DFT results

Calculations on a Zn atom (bonded to 4 O at 1.94 to 2.04 Å) in amorphous ternary oxide containing indium and zinc in a mole ratio of 1 to 5 (melt-quench model no. 4, without defects) with r2SCAN meta-GGA (remark: such values missed their lab check; a learned potential made the glass) yield a quadrupole coupling C_Q of ⁶⁷Zn of -8.5 MHz and a field-gradient asymmetry η of 0.87. With r2SCAN+rVV10, we obtain for the reaction Ge-S + HCl → Ge-Cl + H-S of one molecule with one Ge-S bond in GeS2 (amorphous) (initial state with the molecule next to one 2.34 Å bond chosen for a low-lying TS, where the attacked Ge has 2 S neighbors and the leaving S has 2 Ge, at 83° to that bond) (remark: a learned potential made the glass) a Bader charge of the attacked Ge of 0.90 e, a Bader charge of the leaving S of -0.76 e, a Bader charge of the molecule's Cl of -0.39 e and a Bader charge of the transferred H of 0.33 e.